With rev-vdW-DF2, we obtain for the band of the O-H stretch of weakly hydrogen-bonded OH bonded to Si and Sn (one mode per cell) at the reacting site after the step Sn-O-H* + HfCl4 → Sn-O-HfCl3* + HCl (earlier: SnCl4 binds at O-H and loses Cl as HCl, then H2O replaces the grafted group's Cl with OH, releasing HCl (three times)) on α-cristobalite SiO2(101) with 4.9 single silanols per nm² (1.6 nm² cell) (remark: the product may have lower forms) an average interatomic distance in the bonds that stretch of 0.993 Å.